Computed values

The reaction [C4H9S]* + Ru(EtCp)2 → EtCp* + [C4H9S]Ru(EtCp) (Ru(EtCp)2 = bis(ethylcyclopentadienyl)ruthenium) at a full inhibitor layer of butanethiol (bound by BuSH → C4H9S* + ½ H2; 5.6 per nm²) on pristine (100) surface of TiN (1.78 nm² supercell) was studied in rev-vdW-DF2//r²SCAN+rVV10 (remark: not checked against measurements; from a constrained structure, not a true saddle; the reference layer relaxed to a lower form), where its ΔETS (vs. separated reactants) equals 7.60 eV.